Mo2BC (Cmcm): calculated and measured properties

Density. Calculations give 8.67 g/cm³ with r2SCAN+rVV10, 8.76 g/cm³ with DFT (PBEsol), 8.56 g/cm³ with DFT (PBE) and 8.63 g/cm³ with r2SCAN meta-GGA. Experiment gives 8.74 g/cm³ (from unit cell).

Band gap. Calculations give 0.00 eV with r2SCAN+rVV10, 0.00 eV with r2SCAN+SOC, 0.00 eV with r2SCAN meta-GGA, 0.00 eV with DFT (PBE), 0.00 eV with BEEF-vdW, 0.00 eV with HSE06 hybrid DFT and 0.00 eV with DFT (PBEsol). Measurements give 0 eV (a metal, no gap).

Superconducting temperature. Calculations give 10 K with r2SCAN, by Allen and Dynes formula, 9.1 K with isotropic Eliashberg theory in r2SCAN, 9.1 K with r2SCAN meta-GGA, 13.6 K with anisotropic Eliashberg theory in r2SCAN and 9.9 K with r2SCAN, by McMillan's formula. Experiment gives 7.2 K and 5.4 K.

Young's modulus. Calculations give 504 GPa with DFT (PBEsol), 517 GPa with DFT-LDA, 580 GPa with HSE06+D3, 454 GPa with RPBE, 469 GPa with DFT (PBE), 535 GPa with HSE06 hybrid DFT, 466 GPa with BEEF-vdW, 458 GPa with revPBE, 540 GPa with PBE0, 469 GPa with LAK, 507 GPa with r2SCAN+D3, 523 GPa with revPBE+D3, 557 GPa with HSEsol and 491 GPa with r2SCAN meta-GGA. In the lab it is 460 GPa (orthorhombic).

Debye temperature. Calculations give 704 K with B3LYP, 764 K with r2SCAN0, 706 K with DFT (PBE), 708 K with LAK, 767 K with HSEsol, 709 K with optB86b-vdW, 721 K with r2SCAN meta-GGA, 718 K with SCAN, 742 K with r2SCANh, 727 K with DFT (PBEsol), 736 K with DFT-LDA, 754 K with HSE06 hybrid DFT, 708 K with rev-vdW-DF2 and 757 K with PBE0. Measurements give 529 K (complex orthorhombic, calorimetric, nominal composition).